First-principles data

rhombohedral Rb3K2AuP2 [R-3m, no. 166] by HSE => calculated minimum direct energy gap 2.08 eV, calculated band gap with SOC 1.74 eV, calculated direct gap Eg,dir with spin-orbit coupling included 2.04 eV
orthorhombic SrPb2UO8 [Cmmm, no. 65] by HSE => calculated minimum direct energy gap 2.19 eV, calculated band gap with SOC 2.18 eV, calculated direct gap Eg,dir with spin-orbit coupling included 2.21 eV
SrCuAsSe3 [P21/m] by HSE => calculated minimum direct energy gap 0.75 eV, calculated band gap with SOC 0.66 eV, calculated direct gap Eg,dir with spin-orbit coupling included 0.73 eV
rhombohedral AgCoSe2 [R-3m, no. 166] by HSE => calculated minimum direct energy gap 2.00 eV, calculated band gap with SOC 0.38 eV, calculated direct gap Eg,dir with spin-orbit coupling included 1.98 eV